## Ir₂NiGe₄ (iridium nickel germanide), (001) slab, approximately 11 Å thick, indexed in the unit cell of the ordered structure
LDA results
E_vac − EF: 4.99 eV

## intermetallic Mg₂PdBi (space group #123)
r2SCAN results
lattice constant a: 3.299 Å
lattice constant c: 7.745 Å

## La₄Ge₂As (space group #122), Sb-for-As substitution (Sb(As)), substitution level 1/4
r2SCAN results
lattice constant a: 9.396 Å
lattice constant c: 9.352 Å
doped-site bond distance d_avg, averaged over the 8 nearest neighbours: 3.328 Å
lattice volume change on a per-atom basis: 1.418 %

## Ga₃Al₃P₄As₂ (space group #115), neutral Al monovacancy (V(Al)) (next to 4 P), simulation box of 24 atoms
HSE06 results
calculated largest spacing between adjacent energy levels near the Fermi level: 1.716 eV
calculated ε(lowest unoccupied) − ε(highest occupied): 0.000 eV